## low-density amorphous InGaZnO4 (4.75 g/cm³), Zn atom (bonded to 4 O; 3.39 Å from the defect) at interstitial H (charge +1; as a hydroxyl; nearest metals Zn at 2.4 Å, Zn at 2.4 Å, Ga at 2.7 Å, In at 2.9 Å and Zn at 3.4 Å)
r²SCAN results
remark: such values missed their lab check; a learned potential made the glass; the sign means little, as η is near 1
quadrupole coupling C_Q of ⁶⁷Zn: 33.7 MHz
field-gradient asymmetry η: 0.96